First-principles data

We ran r2SCAN on Hf4AsC2S [No. 187] (on the lattice of Hf4AuC2S) and found that its phonon-limited resistivity at 300 K is 29.7 μΩ cm.
When NbPt2S3Se3 [No. 156] is calculated with rVV10, the lowest optical phonon at the zone centre (negative if imaginary) is 26.05 cm⁻¹.
We ran PBEsol on PbSn4Se5 [No. 166] and found that its elastic constant C44 is 50.67 GPa, its Poisson's ratio (Hill average) is 0.258, its longitudinal speed of sound in a polycrystal is 3.822 km/s, its transverse speed of sound in a polycrystal is 2.182 km/s and its elastic Debye temperature is 241.4 K.
We ran PET-OMat-S (machine-learned potential) on BaLi3 [No. 47] and found that its volume is 30.9 Å³/atom.
We ran MS2 on RuAl5 [P2/m] and found that its density of states within about 0.2 eV of the Fermi level is 0.386 states/eV per atom.
When Y4TiAl5 [No. 123] is calculated with PBEsol, the calculated band gap is 0.00 eV.
We ran PBEsol on CaGa2O4 [Fd-3m] and found that its lowest optical phonon at the zone centre (negative if imaginary) is 138.6 cm⁻¹, its mean electronic relative permittivity is 3.979, its mean lattice thermal conductivity at 300 K is 6.935 W/(m K), its mean lattice thermal conductivity at 300 K with a single isotope of each element is 6.958 W/(m K), its long-wavelength refractive index (mean over directions) is 1.995 and its birefringence (extraordinary less ordinary index) is 0.000. Experiment gives CaGa2O4 (phase not stated) a refractive index of 1.751 (at 589 nm, least principal value).
When HfZrSn2Se8 [P-1] is calculated with vdW-DF-cx (remark: doubtful: it includes the strain energy of another functional's geometry), the energy of mixing from ZrSnSe4 and HfSnSe4 in the C2/m structure is 0.170 meV/atom.